Computed values

Na2PbS2 in P-3m1 was studied in PBEsol, where its lowest optical phonon at the zone centre (negative if imaginary) equals 53.81 cm⁻¹, its mean electronic relative permittivity equals 6.557 and its long-wavelength refractive index (mean over directions) equals 2.561.

Within HSE12, ordered Rb0.5K0.5CdSb in P-3m1 is found to have a calculated smallest direct gap of 0.970 eV.